We ran r2SCAN+rVV10 on amorphous Ta80Ge20 oxide (remark: a learned potential made the glass) and found that its harmonic lattice specific heat C_V at 500 K is 0.375 kJ/(kg K) and its harmonic lattice specific heat C_V at 600 K is 0.389 kJ/(kg K).
We ran r2SCAN+rVV10 on melt-quenched amorphous 22.7In2O3-33.1MgO-23.3SnO2-20.9WO3 (mol%) (remark: a learned potential made the glass) and found that its harmonic lattice specific heat C_V at 100 K is 0.166 kJ/(kg K), its harmonic lattice specific heat C_V at 150 K is 0.248 kJ/(kg K), its harmonic lattice specific heat C_V at 200 K is 0.312 kJ/(kg K), its harmonic lattice specific heat C_V at 250 K is 0.359 kJ/(kg K), its harmonic lattice specific heat C_V at 300 K is 0.393 kJ/(kg K) and its harmonic lattice specific heat C_V at 400 K is 0.438 kJ/(kg K).
When melt-quenched amorphous 81.7SnO2-14.8Ga2O3-3.6In2O3 (mol%) is calculated with r2SCAN with HSE06's shift (remark: a learned potential made the glass), the refractive index (633 nm) is 2.050.
When melt-quenched amorphous Si40Se52Te8 is calculated with r2SCAN+rVV10 (remark: a learned potential made the glass), the mean Born effective charge (BEC) on selenium atoms is -1.23 e, the mean Born effective charge (BEC) on silicon atoms is 1.76 e and the mean Born effective charge (BEC) on tellurium atoms is -0.81 e.
We ran r2SCAN+rVV10 on melt-quenched amorphous 35.1TiO2-17Ga2O3-24.6GeO2-23.4SiO2 (mol%) (remark: a learned potential made the glass) and found that its material density is 3.74 g/cc.
When amorphous Si48Se29Te23 is calculated with r2SCAN+rVV10 (remark: a learned potential made the glass; this method failed its lab check; its conductivities tend to be low), the Allen-Feldman thermal conductivity at 300 K is 0.161 W/m-K and the thermal diffusivity α at 300 K is 0.132 mm²/s.
When melt-quenched amorphous 63.5HfO2-19.8TiO2-12.5SiO2-4.2Ta2O5 (mol%) is calculated with r2SCAN+rVV10 (remark: a learned potential made the glass), the material density is 7.365 g/cc, the Young's modulus is 131.964 GPa, the average cation CN is 5.841, the average bond length is 2.027 Å and the formation energy per atom is -3.483 eV/atom.
When melt-quenched amorphous 87GeO2-13SiO2 (mol%) is calculated with r2SCAN+rVV10 (remark: a learned potential made the glass), the mean Born effective charge (BEC) on germanium atoms is 3.24 e, the mean Born effective charge (BEC) on oxygen atoms is -1.63 e and the mean Born effective charge (BEC) on silicon atoms is 3.33 e.
When amorphous Fe87Zr13 is calculated with r²SCAN (remark: a learned potential made the glass), the material density is 7.503 g/cc, the average CN is 12.585, the average bond length is 2.669 Å and the formation energy per atom is 0.078 eV/atom.
When a Ga-for-Zn substitution (GaZn) in melt-quenched amorphous Zn20Sn20O60 (mean across sites) is calculated with HSE (remark: this method failed its lab check; a learned potential made the glass; only 1 of 6 sites gave a value), the transition level ε(+1/−1) measured from the VBM is 3.09 eV and the transition level ε(+1/−1) measured down from the CBM is -0.43 eV.
We ran r2SCAN with HSE06's shift on melt-quenched amorphous Al0.54Si0.46O1.39N0.226 (remark: a learned potential made the glass) and found that its calculated band gap energy by the Tauc method is 5.683 eV and its refractive index (633 nm) is 1.645.
When a-Fe77B14Ni9 is calculated with r²SCAN (remark: a learned potential made the glass; some cells are partly ordered), the material density is 7.55 g/cc.